Simulation summary

formula, symmetry, case, theory, remark, result
RuCuAl₄, "I422, No. 97", -, PET-OMAD-S (machine-learned potential), -, volume 15 Å³ per atom
SnGeCSiO₈, "Imm2, No. 44", -, r²SCAN+D3(BJ), doubtful: it includes the strain energy of another functional's geometry, energy of mixing from SnGe2SiO8 and SnC2SiO8 in the Imm2 structure 213.2 meV/atom
N-phase NaNbO₃, -, "Ti_{Nb} center, 1 in every 8 substituted", GGA-PBE, doubtful: it includes the strain energy of another functional's geometry, substitution energy 1.4 eV
PbAs₂O₆, "P3̄1m, No. 162", -, LDA, doubtful: it includes the strain energy of another functional's geometry, formation energy -1.5 eV per atom
InAlPAs, R3m, "(11-20) surface, 6.2 Å film", GGA-PBE, -, mean distance to the nearest neighbour 2.452 Å; distance between the film's outermost nuclei 4.885 Å; shortest distance between two atoms 2.361 Å
Si₄H, -, "free-standing 2D crystal, bromine replacing the outermost hydrogen", GGA-PBE, -, calculated smallest direct gap 1.485 eV
NaTl-type LiCd, -, "(111) facet, 15.3 Å thick layer", rSCAN, -, calculated band gap 0.0 eV
Hg₃ZnSe₂Te₂, "P1, No. 1", "Vac_{Hg}⁰ center (next to 1 Se and 3 Te), supercell size: 32 atoms, reference: pure elements", WC, doubtful: it includes the strain energy of another functional's geometry, formation energy 1.5 eV
GaAlTeO₆, "P4̄2₁m, No. 113", "(100) facet, 4.6 Å thick layer", r²SCAN, -, surface energy 1.3 J/m²
PdAs₂, "I4/mmm, No. 139", "Asᵢ⁰ center, 27-atom supercell, As-rich conditions", PET-OMAD-S (machine-learned potential), doubtful: it includes the strain energy of another functional's geometry, formation energy 1.5 eV
PdNiGeSi, "Pmc2₁, No. 26", "Cu_{Ni} center, 1 in every 8 substituted", r²SCAN, -, density of states within about 0.4 eV of the Fermi level 0.276 states/eV per atom
AgCuIn₄, "I422, No. 97", "(100) facet, 10.2 Å thick layer", GGA-PBEsol, -, mean distance to the nearest neighbour 2.720 Å; distance between the film's outermost nuclei 8.711 Å; shortest distance between two atoms 2.673 Å